compound, case, method, remark, result
"freestanding ZrO2 membrane with (010) faces and 6 cation layers, derived from the polar oIII polymorph (Pca2_1)", "top and bottom surfaces each with 4 adsorbed H2O per 27 Å² cell, polar direction c", r²SCAN+rVV10, not checked against measurements; some molecules are loosely bound and turn easily; sensitive to the arrangement of H; the k-mesh can miss a band edge, ionisation energy (mean of both faces) 7.78 eV; electron affinity (mean of both faces) 3.38 eV
"freestanding Hf0.5Zr0.5O2 membrane with (101) faces and 16 cation layers, derived from the polar oIII polymorph (Pca2_1)", "polar c axis, layer-by-layer Hf/Zr ordering, no adsorbates", r²SCAN+rVV10, not checked against measurements; it may have no barrier to the lower form; only metastable; the k-mesh can miss a band edge, ionisation energy (polarization's positive face) 2.61 eV; ionisation energy (polarization's negative face) 6.61 eV; electron affinity (polarization's positive face) 1.83 eV; electron affinity (polarization's negative face) 5.83 eV; calculated band gap (counting any surface states) 0.78 eV
"freestanding Hf0.5Zr0.5O2 membrane with (001) faces and 6 cation layers, derived from the polar oIII polymorph (Pca2_1)", "polarization parallel to c, Hf and Zr on alternate planes, 1×2 cell, 2 × (OH⁻ added at the polarization's positive face, H⁺ added at its negative face), 1 Mg substituting Hf and 1 O vacancy per 53 Å² cell, dopants in the outermost cation layer at the polarization's positive face", r²SCAN+rVV10, not checked against measurements; sensitive to the arrangement of H; the k-mesh can miss a band edge, ionisation energy (polarization's positive face) 6.86 eV; ionisation energy (polarization's negative face) 5.55 eV; electron affinity (polarization's positive face) 3.11 eV; electron affinity (polarization's negative face) 1.80 eV; calculated band gap (counting any surface states) 3.74 eV
"free-standing α-Al2O3(01-12) slab (corundum, R-3c) with 8 cation layers", "top and bottom surfaces each with 1 × (3 O removed, 2 N put in their place) per 24 Å² in-plane cell, indices in the 4.8 × 4.8 × 13.0 Å basis", r²SCAN+rVV10, the same calculation in HSE06 missed its lab check; the k-mesh can miss a band edge, "ionisation energy (from the bulk band edge, mean of both faces) 7.46 eV"
M-phase (P21/c) HfO2 (-111) film with 6 layers of metal ions and vacuum on both sides, "2 H2O adsorbed on each face and 2 La for Hf with 1 V_O, all per 44 Å² cell, dopants mid-slab", one-shot HSE06 on r²SCAN+rVV10 orbitals and geometries, not checked against measurements; sensitive to the arrangement of H; the k-mesh can miss a band edge, ionisation energy (face with the higher vacuum level) 7.39 eV; ionisation energy (face with the lower vacuum level) 7.08 eV; electron affinity (face with the higher vacuum level) 2.35 eV; electron affinity (face with the lower vacuum level) 2.03 eV; calculated band gap (counting any surface states) 5.04 eV
a free-standing (10-10) film of 6 cation layers cut from wurtzite (P63mc) AlN, "3×2 cell, bare, doped with 1 Lu for Al per 92 Å² cell, dopants in the outermost cation layer", r²SCAN+rVV10, not checked against measurements; the k-mesh can miss a band edge; 4f levels left out, ionisation energy (face near the dopants) 5.01 eV; ionisation energy (far face) 5.73 eV; electron affinity (face near the dopants) 2.21 eV; electron affinity (far face) 2.93 eV; calculated band gap (counting any surface states) 2.81 eV
a free-standing (001) film of 6 cation layers cut from monoclinic (P21/c) HfO2, "2×1 cell, bare, doped with 1 N for O and 1 F for O per 53 Å² cell, dopants in the middle layers", r²SCAN+rVV10, not checked against measurements; the k-mesh can miss a band edge, ionisation energy (face with the higher vacuum level) 7.41 eV; ionisation energy (face with the lower vacuum level) 6.95 eV; electron affinity (face with the higher vacuum level) 3.66 eV; electron affinity (face with the lower vacuum level) 3.20 eV; calculated band gap (counting any surface states) 3.75 eV
"(10-10)-cut slab of B4 (wurtzite, P63mc) AlN with 6 cationic layers and vacuum on both sides", dopants in the second cation layer: 1 In for Al in a bare 3×2 cell of 92 Å², r²SCAN+rVV10, not checked against measurements; the k-mesh can miss a band edge, ionisation energy (face near the dopants) 5.76 eV; ionisation energy (far face) 5.84 eV; electron affinity (face near the dopants) 2.69 eV; electron affinity (far face) 2.77 eV; calculated band gap (counting any surface states) 3.08 eV